unsupported 6-cation-layer (010) slab cleaved from ferroelectric o-HfO₂ (Pca21), bare 1×2 slab, polar axis along c by r²SCAN on r²SCAN+rVV10 geometries (remark: not checked against measurements; it may have no barrier to the lower form; only metastable) => surface energy σ (mean of both faces) 2.08 J m⁻², energy with respect to the bulk monoclinic (P21/c) phase 631.2 meV per cation, absolute vacuum-level difference between the two surfaces 0.00 eV
free-standing (011) slab of monoclinic (P21/c) Hf₀.₅Zr₀.₅O₂ with 8 cation layers, alternating Hf and Zr planes, 3 HCl adsorbed per 38 Å² cell on each surface by LDA on r²SCAN+rVV10 geometries (remark: not checked against measurements) => surface energy σ (mean of both faces, relative to the crystal and free HCl at 0 K) -0.53 J m⁻², energy above the monoclinic bulk (space group P21/c), with HCl referenced to the free molecule at 0 K -154.1 meV per cation, total-energy change on adsorption per HCl added to the pristine slab (negative if stabilizing) -1.785 eV